Computed values

We ran rev-vdW-DF2//r²SCAN+rVV10 on the reaction Hf* + 2 In(CH3)3(g) → [2 In in Hf's place, with 2 CH3 adsorbed]* + Hf(CH3)4(g) at a top Hf atom (originally bonded to 6 O) on bare monoclinic HfO2(-111) (1.31 nm² cell) (remark: not checked against measurements) and found that its conversion reaction energy is 2.93 eV.